## La2TaNb3Ru6 in I4mm
r2SCAN results
remark: doubtful: the cell and its end members may not have kept one structure
ΔH_mix relative to LaNb2Ru3 (P4/mmm) and LaTa2Ru3 (P4/mmm): -1.282 meV atom⁻¹